Calculated properties

[RPBE//rev-vdW-DF2] CH₂CH(a) → CH₂C(a) + H(a) on NiAl(110)-Al/Ni: Ea from the adsorbed reactant = 0.55 eV
[r2SCAN-D4//PBE0-D3(BJ)] gas-phase reaction SbH2(NHMe) → SbH3 + HN=CH2 (remark: not checked against measurements): ΔH‡ (298 K), one step = 282.9 kJ/mol
[DD-r2SCAN] β-Si₃N₄, C substituting for N adjacent to a N-site vacancy, in its lowest form at each charge (remark: not checked against measurements): relaxation volume ΔV_rel of the 0 charge state = 0.7 Å^3, slope of the defect formation energy versus biaxial strain in the (001) plane (tensile positive) for charge state 0 = 6 meV/%, strain derivative of the defect formation energy for uniaxial stress along [100] (tensile strain positive), charge state 0, minimum over defect orientations = 0 meV/%, strain derivative of the defect formation energy for uniaxial stress along [100] (tensile strain positive), charge state 0, maximum over defect orientations = 5 meV/%
[CCSD(T)//PBE0-D3(BJ)] the gas-phase reaction NbI → Nb + I (remark: not checked against measurements; spin-orbit coupling is treated only roughly): BDE_298 = 304.2 kJ/mol
[PBEsol ΔSCF on r2SCAN+rVV10 geometries] pristine (0001) facet of α-phase Al₂O₃, C atom (bonded to 3 H and Ga; C-Ga 1.99 Å) of intact adsorbed GaMe3, coverage 0.73 per nm² (remark: not checked against measurements; at best metastable, as a reacted form is lower): C 1s core-level shift relative to C bonded to 3 H and Ga in gas-phase GaMe3 = -0.01 eV
[DD-PBE0] an O vacancy in amorphous In-Ga-Zn oxide (In:Ga:Zn = 3:1:1) (remark: a learned potential made the glass; not checked against measurements; some of its traps are shallow in r2SCAN, and may ionise in a larger cell): inter-sample standard deviation of the +2/0 thermodynamic charge transition level, between the lowest-energy sites of each charge state = 0.23 eV
[DFT (r2SCAN)] amorphous InZnO_x (In/Zn = 1/1), Zn atom (bonded to 4 O; 2.56 Å from the defect) at interstitial H (charge +1; as a hydroxyl; nearest metals Zn at 2.4 Å, Zn at 2.6 Å, In at 2.6 Å, In at 2.8 Å and In at 3.0 Å) (remark: such values missed their lab check; a learned potential made the glass; the sign means little, as η is near 1): zinc-67 quadrupolar coupling C_Q = -28.9 MHz, asymmetry parameter η of the electric field gradient tensor = 0.90
[HSE06 on r2SCAN geometries] In-Ga-Zn oxide (amorphous, 10:1:1 metal atomic ratio), In atom (bonded to 6 O; to 5 O without the defect; 3.52 Å from the defect) at interstitial H (charge -1; as H on metal; nearest metals In at 1.8 Å, In at 1.9 Å, Ga at 3.1 Å, Ga at 3.3 Å and In at 3.3 Å) (remark: such values missed their lab check, which had only other elements; a learned potential made the glass; usually not the lowest form at this charge; includes a lasting rearrangement of the glass): C_Q (e²qQ/h) of ¹¹⁵In = -109 MHz
[r2SCAN+rVV10] bare Si(001)-2×1, band of the Ge-P stretch of PH2 bonded to Ge (one mode per cell) at the reacting site after the step PH3(g) → PH2* + H* (at the two atoms of one dimer (bare Ge and bare Ge)), 2.4 nm² cell (remark: not checked against measurements; this method's intensities are noisy on Si and Ge, and weak ones by twofold or more; the product may have lower forms): infrared intensity per cell for polarization perpendicular to the surface = 0.9 km/mol
[hybrid DFT (HSE06)] wurtzite GaN, B substituting for Ga, charge +1, spin 1/2, about C3v symmetry, nucleus: Ga with 4 N at 1.93 to 1.94 Å, 1.93 Å from the atom with the most spin, mean of 3 alike: nuclear quadrupole coupling constant (NQCC) of gallium-69 = 12.7 MHz, ηQ = 0.04, N↑ − N↓ in the atom's Voronoi cell = -0.005 electrons, PAW-sphere s spin population of the atom = -0.006 electrons, PAW-sphere p spin population of the atom = -0.011 electrons, Nd↑ − Nd↓ in the atom's PAW sphere = 0.009 electrons
[ωB97M-V//ωB97X-D3(BJ)] gaseous tBu, name: tert-butyl radical (remark: not checked against measurements): IP_vert = 7.01 eV
[CCSD(T)//ωB97X-D3(BJ)] the gas-phase dissociative electron attachment e⁻ + CH3CF3 → CH3CF2⁻ + F, parent molecule: 1,1,1-trifluoroethane (remark: not checked against measurements): thermochemical threshold Eth(0 K) = 4.72 eV
[DFT (r2SCAN)] amorphous InZnO_x (In/Zn = 1/2), O atom (bonded to 1 In and 3 Zn; 2.66 Å from the defect) at an O vacancy holding two H (charge 0; as two H on metals; the missing O was bonded to 2 In and 2 Zn; nearest metals Zn at 1.9 Å, In at 2.1 Å, In at 2.2 Å, Zn at 3.0 Å and Zn at 3.3 Å) (remark: not checked against measurements; a learned potential made the glass; with the core hole its sign may differ): ΔEB(O 1s, initial state) with respect to the pristine-film O average = -0.34 eV, defect-induced initial-state shift in the O 1s binding energy of the same atom = -0.30 eV
[B2GP-PLYP-D3(BJ)//ωB97X-D3(BJ)] CH₃⁻ + I dissociation channel of electron attachment to an isolated CH₃I molecule (remark: not checked against measurements): thermochemical threshold Eth(0 K) = 2.33 eV
[B3LYP-D4/C-PCM] second TS of H₃PO₄-promoted hydrolytic Si–N bond scission in aqueous Si(NHSiH₃)(NH₂)₂-NHSiH₃ (a molecular model of silicon nitride), 3 further explicit waters, etchant at 1 mol/L, associative path; at this point: H transfer: length of the Si–N bond to the leaving group = 1.736 Å, imaginary frequency magnitude = 947 cm⁻¹
[PW6B95-D3(BJ)//ωB97X-D3(BJ)] exchange reaction IrF₆(g) + SiH(CH₃)₃(g) → IrHF₅(g) + SiF(CH₃)₃(g) (remark: not checked against measurements; strong spin-orbit coupling is left out): molar reaction enthalpy ΔrH at T = 298 K = -165.0 kJ/mol
[ωB97M-V//ωB97X-D3(BJ)] gaseous Pt(PF3)3, name: tris(trifluorophosphine)platinum: energy change of the cation on relaxation from the neutral geometry = -1.39 eV, energy of the optimised anion relative to the vertically formed anion = -0.38 eV
[r2SCAN-D4//ωB97X-D3(BJ)] gas-phase ion-pair formation e⁻ + Ga(C5Me5) → Ga⁺ + C5Me5⁻ + e⁻ (remark: not checked against measurements): thermochemical threshold Eth(0 K) = 8.28 eV
[ωB97M-V//ωB97X-D3(BJ)] removal of one hydrogen atom from an isolated CHF₃ molecule to leave CF₃ (remark: not checked against measurements): bond dissociation energy D_0 = 4.53 eV
[ωB97M-V//ωB97X-D3(BJ)] gas-phase dissociation CuH(dmap) → Cu(dmap) + H, dmap: 1-dimethylamino-2-propoxo (remark: not checked against measurements; the double hybrid and the other functionals disagree): bond dissociation energy D_0 = 2.31 eV
[a mean-field microkinetic model on r2SCAN+rVV10//rev-vdW-DF2 (worse than guessing on published processes)] WSi₂ film grown by thermal ALD from sequential WF₆ and SiH₂I₂ exposures, in that order, on Si-terminated tetragonal-phase WSi₂(112), doses: 10 Pa for 2 s then 100 Pa for 10 s, with 5 s purges (remark: this model missed its lab check; some by-products' volatility is assumed; saturation is unsure, as dense layers rebuild the surface; no growth of WSi2; that may be false, as this functional puts deposition too far uphill; not yet steady): net growth per cycle of silicon at a deposition temperature of 200 °C = -0.0051 atoms/nm², net growth per cycle of tungsten at a deposition temperature of 200 °C = 0.00 atoms/nm²
[r2SCAN+rVV10] Ge:Hf₀.₅Zr₀.₅O₂ in the antipolar Pbca phase, 6.25 cation% Ge, clamped to the polar phase's (111) plane at -3% biaxial strain, in its own lowest orientation, one quasi-random Hf15Zr15Ge2O64 cell: effective coordination number of O = 3.3, average bond length lav of O = 2.102 Å
[DFT-PBEsol] MgO/BeO superlattice (rock salt, (110) orientation), 2 and 1 cation planes in turn, stress-free, space group P21/m (remark: not checked against measurements): lowest Γ-point optical phonon frequency (24-atom cell, no LO-TO splitting) = 142 cm⁻¹, frequency of the highest zone-center optical mode (24 atoms per cell, no LO/TO splitting) = 1045 cm⁻¹
[DFT-PBEsol] Ga₄Ti₂Zr (I4/mmm), r2SCAN structure: ballistic-limit conductance per cross-sectional area, current crossing the (001) plane = 0.743 ×10¹⁵ S/m², ballistic-limit conductance per cross-sectional area, current crossing the (100) plane = 0.480 ×10¹⁵ S/m², ballistic-limit conductance per cross-sectional area, current crossing the (110) plane = 0.457 ×10¹⁵ S/m², ballistic-limit conductance per cross-sectional area, current crossing the (101) plane = 0.634 ×10¹⁵ S/m², ballistic-limit conductance per cross-sectional area, current crossing the (111) plane = 0.595 ×10¹⁵ S/m²